| Compound | Symmetry | System | Functional | Electron affinity [eV] |
|---|---|---|---|---|
| CaAgBi(10-10) surface | P63mc | 4.2 Å film | LDA | 3.86 |
| Sr2AsI(11-20) surface | R-3m | 9.1 Å film | HISS | 2.14 |